Simulation summary

| crystal | system | functional | remark | result |
|---|---|---|---|---|
| aqueous ligand substitution [Sn(H2PO4)(OH)3(H2O)2] + H3PO4 → [Sn(H2PO4)2(OH)2(H2O)2] + H2O | ligand, in any protonation state: phosphate | r2SCAN-D4/SMD//B3LYP-D4 with no outer waters | not checked against measurements, and ωB97M-V/SMD's mean absolute error on binding constants is 9.3 log units | base-10 logarithm of the equilibrium constant at 25 °C 9.1 |
| exchange reaction C9H7NO + [Ge(OH)5]⁻ ⇌ H2O + [Ge(C9H6NO)(OH)4]⁻ in aq. solution | ligand, in any protonation state: 8-hydroxyquinolinate | r2SCAN-D4/SMD//B3LYP-D4 with no outer waters | not checked against measurements, and ωB97M-V/SMD's mean absolute error on binding constants is 9.3 log units | base-10 logarithm of the equilibrium constant at 25 °C 3.6 |
| reaction [Ge(HPO4)(OH)4]²⁻ + H3PO4 ⇌ [Ge(HPO4)(H2PO4)(OH)3(H2O)]²⁻ in aqueous solution | ligand, in any protonation state: phosphate | ωB97M-V/SMD//B3LYP-D4 with no outer waters | not checked against measurements, and ωB97M-V/SMD's mean absolute error on binding constants is 9.3 log units | base-10 logarithm of the equilibrium constant at 25 °C 6.8; standard reaction free energy ΔG° at 25 °C -38.7 kJ mol⁻¹ |
| reaction of [TiO(C2H5NO2)(H2O)4]²⁺ with C2H5NO2 in water to give [TiO(C2H5NO2)2(H2O)3]²⁺ and H2O | ligand, in any protonation state: glycinate | ωB97M-V/SMD//B3LYP-D4 with 12 explicit outer waters | not checked against measurements, and ωB97M-V/SMD's mean absolute error on binding constants is 2.5 log units | base-10 logarithm of the equilibrium constant at 25 °C -0.1; standard reaction free energy ΔG° at 25 °C 0.7 kJ mol⁻¹ |
| the aqueous equilibrium [WO2(HPO4)(OH)(H2O)2]⁻ + H3PO4 ⇌ [WO2(H2PO4)2(OH)(H2O)]⁻ + H2O | ligand, in any protonation state: phosphate | PBE0-D3(BJ)/SMD//B3LYP-D4 with no outer waters | not checked against measurements, and ωB97M-V/SMD's mean absolute error on binding constants is 9.3 log units | base-10 logarithm of the equilibrium constant at 25 °C 7.3 |
| addition of neutral C2H4O2 to [B(C2H3O2)(OH)2] yielding [B(C2H3O2)2(OH)(H2O)] in aqueous medium | ligand, in any protonation state: acetate | ωB97M-V/SMD//B3LYP-D4 with 12 explicit outer waters | not checked against measurements, and ωB97M-V/SMD's mean absolute error on binding constants is 2.5 log units | base-10 logarithm of the equilibrium constant at 25 °C 0.7; standard reaction free energy ΔG° at 25 °C -3.8 kJ mol⁻¹ |
| Hf(OH)4(H2O)2 + C3H7NO3 = Hf(C3H6NO3)(OH)3(H2O) + 2 H2O (aqueous) | ligand, in any protonation state: L-serinate | PBE0-D3(BJ)/SMD//B3LYP-D4 with no outer waters | not checked against measurements, and ωB97M-V/SMD's mean absolute error on binding constants is 9.3 log units | base-10 logarithm of the equilibrium constant at 25 °C 4.2 |
| the aqueous equilibrium [Zr(OH)2(H2O)6]²⁺ + C2H5NO2 ⇌ [Zr(C2H4NO2)(OH)(H2O)4]²⁺ + 3 H2O | ligand, in any protonation state: acetohydroxamate | ωB97M-V/SMD//B3LYP-D4 with 12 explicit outer waters | not checked against measurements, and ωB97M-V/SMD's mean absolute error on binding constants is 2.5 log units | base-10 logarithm of the equilibrium constant at 25 °C 6.5; standard reaction free energy ΔG° at 25 °C -37.0 kJ mol⁻¹ |
| aqueous equilibrium [HfF3(OH)(H2O)2] + HF + H2O ⇌ [HfF4(H2O)4] | - | DLPNO-CCSD(T)/CBS//B3LYP-D4 plus ωB97M-V/SMD solvation with no outer waters | not checked against measurements, and ωB97M-V/SMD's mean absolute error on binding constants is 9.3 log units | base-10 logarithm of the equilibrium constant at 25 °C 3.8 |
| reaction [MoO4]²⁻ + C6H6O ⇌ [MoO3(C6H5O)(OH)]²⁻ in aqueous solution | ligand, in any protonation state: phenolate | ωB97M-V/C-PCM//B3LYP-D4 with no outer waters | not checked against measurements, and ωB97M-V/SMD's mean absolute error on binding constants is 9.3 log units | base-10 logarithm of the equilibrium constant at 25 °C -5.7 |
| the aqueous equilibrium [Hf(OH)4(H2O)2] + H3P2O7⁻ + H⁺ ⇌ [Hf(H2P2O7)(OH)2(H2O)4] | ligand, in any protonation state: pyrophosphate | ωB97M-V/SMD//B3LYP-D4 with 12 explicit outer waters | not checked against measurements, and ωB97M-V/SMD's mean absolute error on binding constants is 2.5 log units; a species often fell apart among outer waters | base-10 logarithm of the equilibrium constant at 25 °C 13.2; standard reaction free energy ΔG° at 25 °C -75.4 kJ mol⁻¹ |
| ligand substitution [Zr(OH)2(H2O)6]²⁺ + C2H4O3 ⇄ [Zr(C2H3O3)(OH)(H2O)5]²⁺ + 2 H2O in aqueous medium | ligand, in any protonation state: glycolate | r2SCAN-D4/SMD//B3LYP-D4 with 12 explicit outer waters | not checked against measurements, and ωB97M-V/SMD's mean absolute error on binding constants is 2.5 log units | base-10 logarithm of the equilibrium constant at 25 °C 7.1 |